DFT results

formula, case, method, remark, result
the reaction CH3CH(CH3)OH* → CH3C(CH3)OH* + H* on Mo(110) precovered with 3.6 PF3 per nm², 1.12 nm² cell, rev-vdW-DF2, this method missed its lab check on clean surfaces' barriers, "activation barrier from the adsorbed reactant 0.97 eV; energy of the transition state less that on the clean surface, both relative to the gas -0.26 eV"
CH₃OH* → CH₃O* + H* on Ir(211) already carrying 9.1 × 10¹⁴ CO/cm², surface cell area 1.09 nm², rev-vdW-DF2, this method missed its lab check on clean surfaces' barriers, "activation barrier from the adsorbed reactant 0.80 eV; reverse activation barrier from the separately adsorbed products 0.36 eV; energy of the transition state less that on the clean surface, both relative to the gas 0.53 eV"
elementary step acac* → CH₃CCHC(CH₃)O* + O* on RuAl(110) terminated by both Al and Ru, acac: acetylacetonate, RPBE//rev-vdW-DF2, -, activation barrier from the adsorbed reactant 0.55 eV
"surface reaction CH₂N* → HCN* + H* over η2-CuAl(001) (Al/Cu termination, b < c < a setting)", -, rev-vdW-DF2, this method missed its lab check, activation barrier from the adsorbed reactant 1.25 eV
CH₃CH(CH)N* dissociation to CH₃C(CH)N* + H* on the CoSi₂(110) surface exposing both Co and Si, -, RPBE//rev-vdW-DF2, -, activation barrier from the adsorbed reactant 0.70 eV
dissociation step *Zn(C₂H₅)₂ → *Zn(C₂H₅) + *C₂H₅ on Zn/Ru(0001) with 15.7 Zn atoms per nm² already on the surface, surface cell area 1.02 nm², rev-vdW-DF2, this method missed its lab check on clean surfaces' barriers, activation barrier from the adsorbed reactant 0.13 eV; energy of the transition state relative to the gas-phase reactant -0.36 eV
dissociation step *CH₃NC(CH₃)(O)NCH₂ → *CH₃NC(CH₃)O + *CH₂N on the (0001) facet of Co, -, rev-vdW-DF2, this method missed its lab check, activation barrier from the adsorbed reactant 0.20 eV
CH₃NH₂* dissociation to CH₂NH₂* + H* on the Ti₅Si₃(0001) surface exposing both Si and Ti, -, RPBE//rev-vdW-DF2, the program warned about an electronic state, activation barrier from the adsorbed reactant 0.84 eV; energy of the transition state relative to the gas-phase reactant 0.00 eV